GaInN2, (010) thin film, thickness ≈ 12 Å, indices referred to the ordered cell / PBEsol / ionization energy: 5.16 eV
Zr2Ti3N5 [C2/m], (001) surface, 14.6 Å film / PBE / electron work function: 2.11 eV
B2 PdMn [Pm-3m], Co substituting for Mn, 1 in 16 / r2SCAN / average DOS within approximately ±0.4 eV of the Fermi level: 0.469 states/eV per atom / near-E_F spin polarization: 2.82 % / total magnetization of the cell: 2.728 μ_B / largest atomic spin magnetic moment: 4.178 μ_B
gallium(II) telluride, neutral Te_Ga defect in a sheet, simulation box of 36 atoms / PBE / vertical distance between the top and bottom atoms: 5.339 Å / mean outward relaxation of the nearest neighbours around the defect: 0.357 Å / maximum host-atom displacement: 0.390 Å